## YScN2 in P4/mmm
DFT-r2SCAN results
remark: doubtful: it includes the strain energy of another functional's geometry
formation enthalpy: -2.0 eV atom⁻¹

## Al5InAs5P in Cm
DFT-PBE results
remark: doubtful: it includes the strain energy of another functional's geometry
formation enthalpy: -0.5 eV atom⁻¹

## Li2MgAg3 in P-3m1
DFT-PBE results
formation enthalpy: -0.2 eV atom⁻¹

## Sn3GeSe8 in P-3m1
r²SCAN+rVV10 results
remark: doubtful: it includes the strain energy of another functional's geometry
formation enthalpy: -0.4 eV atom⁻¹

## As2Te3 (diarsenic tritelluride), 2D form
PET-OMAD-S (machine-learned potential) results
formation enthalpy: 0.1 eV atom⁻¹

## chalcopyrite BeSiAs2 in I-42d
LAK results
remark: doubtful: it includes the strain energy of another functional's geometry
formation enthalpy: -0.2 eV atom⁻¹

## Al3Co in Pm-3m
MS2 results
remark: doubtful: it includes the strain energy of another functional's geometry
formation enthalpy: -0.2 eV atom⁻¹
expt.: Al3Co (phase not stated): formation enthalpy = -36.4 kcal/mol (298 K)

## ZrCuSiAs in P4/nmm
DFT-PBE results
remark: doubtful: it includes the strain energy of another functional's geometry
formation enthalpy: -0.6 eV atom⁻¹

## HfTa2NbC4 in C2/m
DFT-r2SCAN results
formation enthalpy: -0.9 eV atom⁻¹

## Ta2PdS6 in C2/m, 2D form, 1 layer
PBE+D3(BJ) results
formation enthalpy: -0.9 eV atom⁻¹

## BaSc2B2O7 in R32
DFT-PBE results
formation enthalpy: -3.0 eV atom⁻¹

## Pt4NiSi5 in P3m1
optB88-vdW results
formation enthalpy: -0.4 eV atom⁻¹

## Ge2SnN4 in Pm
PET-OMAD-S (machine-learned potential) results
formation enthalpy: 0.0 eV atom⁻¹

## Mg2BeB2O6 in Pnn2
DFT-PBEsol results
formation enthalpy: -2.6 eV atom⁻¹

## Na2Li2B2O5 in P1
DFT-PBE results
formation enthalpy: -2.2 eV atom⁻¹

## Nb2Rh5Cu2Al5 in P4mm
DFT-r2SCAN results
remark: doubtful: it includes the strain energy of another functional's geometry
formation enthalpy: -0.7 eV atom⁻¹

## ScAlO3 (scandium orthoaluminate) in C2/m
DFT-PBE results
formation enthalpy: -3.3 eV atom⁻¹

## MgSiP2 (magnesium silicon diphosphide) in Pna2_1
DFT-PBE results
formation enthalpy: -0.4 eV atom⁻¹

## WCrGe2Si2 in Amm2
DFT-PBEsol results
remark: doubtful: it includes the strain energy of another functional's geometry
formation enthalpy: -0.2 eV atom⁻¹

## LuTaO4 (lutetium orthotantalate) in P2/c
DFT-r2SCAN results
remark: doubtful: it includes the strain energy of another functional's geometry
formation enthalpy: -3.5 eV atom⁻¹

## Cu2In2HfSnO8 in Imm2
vdW-DF-cx results
remark: doubtful: it includes the strain energy of another functional's geometry
formation enthalpy: -1.7 eV atom⁻¹

## Ge2Sb2Se2TeS2 in Cm
DFT-r2SCAN results
remark: doubtful: it includes the strain energy of another functional's geometry
formation enthalpy: -0.1 eV atom⁻¹

## cubic caesium lead bromide in Pm-3m
DFT-r2SCAN results
formation enthalpy: -1.6 eV atom⁻¹

## TiCrI6 in R3, 2D form, 1 layer
PBE+D3(BJ) results
formation enthalpy: -0.8 eV atom⁻¹